First-principles data

compound & symmetry & system & theory & remark & result \\
\hline
PbZn5Se6 & P3m1 & - & MACE-MPA-0 (machine-learned potential) & without LO-TO splitting & maximum zone-center phonon frequency (no LO-TO splitting) 217 cm-1 \\
Al$_{2}$AsP & F$\bar{4}$3m, No. 216 & - & PET-OMAD-S (machine-learned potential) & - & Voigt–Reuss–Hill shear modulus 38.67 GPa; VRH-averaged elastic modulus E 99.15 GPa; maximum zone-centre vibrational frequency of the computational cell 410.6 cm-1; total energy with respect to the R3m-ordered phase -0.097 meV atom⁻¹ \\
CoSi$_{2}$Zr & P4/mmm, No. 123 & - & PET-OMat-S (machine-learned potential) & - & frequency of the lowest Γ-point optical mode (negative values denote imaginary frequencies) -70.10 cm-1 \\
HfO$_{3}$Sr & Imma, No. 74 & -1% axial strain in the [100] direction & AM05 & - & strain energy 1.051 meV atom⁻¹; σ (uniaxial, tension positive) -2.496 GPa \\
Mg3S2Se & P3m1 & - & PBE & - & ΔE$_{f}$ -1.37 eV/atom \\
CdMgO$_{3}$Zn & P3m1, No. 156 & - & SevenNet-0 (machine-learned potential) & - & ΔE$_{f}$ -1.69 eV/atom \\
MgO$_{4}$SiZn & Imma, No. 74 & - & SevenNet-0 (machine-learned potential) & - & frequency of the lowest Γ-point optical mode (negative values denote imaginary frequencies) 105.9 cm-1 \\
Cd$_{3}$S$_{2}$Se & Cm, No. 8 & under biaxial strain of -2.25% in the (100) plane & PBEsol & - & lattice parameter along the a axis 15.81 Å; lattice constant b 4.094 Å; length of lattice vector c 9.735 Å; mass density 5.226 g/cm³; avg. NN distance r$_{NN}$ 2.529 Å; shortest Cd–X distance (X in the first shell) 2.509 Å \\
C$_{2}$GeSi$_{3}$ & P3m1, No. 156 & - & PET-OMAD-S (machine-learned potential) & - & frequency of the lowest Γ-point optical mode (negative values denote imaginary frequencies) -121.8 cm-1 \\
Al2O3 & Pna21 & +2.4% biaxial strain in the (010) plane, other dimensions held & PBE & doubtful & hole effective mass m$_{h}$* harmonically averaged over directions 2.959 m_e \\
Hg4Se3Te & Pmm2 & - & PET-MAD-S 1.6 (machine-learned potential) & - & compression modulus 43 GPa \\
NaGaSeTe & P-6m2 & - & PBE+D3(BJ) & without LO-TO splitting & maximum zone-center phonon frequency (no LO-TO splitting) 243 cm-1 \\